Computed values

* AgBa8Ge2 (space group #12): r²SCAN E_form -0.35 eV/atom
* TiTaNiAu (space group P4mm): r²SCAN mean atoms-in-molecules (AIM) basin volume for Ti 10.3 Å3, mean atoms-in-molecules (AIM) basin volume for Ta 17.4 Å3, mean atoms-in-molecules (AIM) basin volume for Ni 13.3 Å3, mean atoms-in-molecules (AIM) basin volume for Au 20.7 Å3
* AuBi2Ca (space group #129): r2SCAN+rVV10 real relative permittivity (n² − k²) at 633 nm -6.2, ε″(633 nm) 16
* GeHLiSr2 (space group #11): r²SCAN hole effective mass along b 0.29 m_e, valence-band hole effective mass at an angle of 6° to c 2.9 m_e, m_h at 6° to the (100) plane normal 13 m_e
* Ga4Rh5Sr2 (space group #69): r²SCAN free-carrier plasma energy without interband screening 2.99 eV, smallest eigenvalue of the unscreened plasma frequency tensor 2.17 eV, lowest plasmon frequency 12.00 eV, LSPR quality factor −ε′/ε″ (λ = 633 nm) 0.24, solar-weighted absorptance of an optically thick sample 41 %, visible transmittance T_vis at a film thickness of 10 nm 36 %
* InLaSnY (space group #38): r²SCAN average volume per atom 30.4 Å3/atom
* AlCa3Zn8 (space group #160): r²SCAN avg. Im ε_inter for λ from 800 to 2500 nm 67
* Ca2Cu4LaSi4 (space group #71): r²SCAN wavelength at the reflectance minimum 520 nm, dip reflectivity R_dip 42 %
* CN2O2Pu2 (space group #164): r²SCAN absolute local spin moment on Pu including SOC 4.18 μB
* CaIn3Sc5 (space group #193): r²SCAN scandium 3d occupation number per atom 1.8, E_F-referenced center of mass of the occupied Sc 3d partial DOS -1.20 eV, indium 5s occupation number per atom 1.3, E_F-referenced center of mass of the occupied In 5s partial DOS -5.78 eV, indium 5p occupation number per atom 3.0, E_F-referenced center of mass of the occupied In 5p partial DOS -1.76 eV
* K2PaU2S6 (space group C2/m): r2SCAN+rVV10 b-axis electron effective mass 0.57 m_e, electron mass 6° off the a-axis 0.66 m_e, electron effective mass at 6° from the normal to the ab plane 1.2 m_e
* Ti5Rh4Pt (space group P4/mmm): r²SCAN logarithmic volume derivative of the magnetic moment 2.11, bulk modulus 195 GPa